Simulation summary

- AgIn in P4/mmm, +3% biaxial strain in the (110) plane: SevenNet-l3i5 (machine-learned potential) (remark: doubtful: it relaxed to a cell whose proportions differ from the given one's by over 8%) volume 22 Å³/atom